Calculated properties

compound & symmetry & method & remark & result \\
\hline
NaLiHg2I6 & Cm & r²SCAN0 & - & computed minimum direct band gap 3.250 eV \\
RbCa$_{2}$Cl$_{5}$ & Immm, #71 & DFT (LDA) & without LO-TO splitting & highest phonon wavenumber at q = 0 (without LO–TO splitting) 283 1/cm \\
ScTiMn$_{4}$ & F$\bar{4}$3m, #216 & AM05 & doubtful & near-Fermi-level density of states (DOS, window half-width ≈ 0.2 eV) 1.441 states/eV per atom; spin polarization near E$_{F}$ 44.95 %; maximum spin magnetic moment on a single atom 1.251 Bohr magnetons \\
Hf3Se2 & I4/mmm & r²SCAN+rVV10 & - & computed band gap E$_{g}$ 0.00 eV \\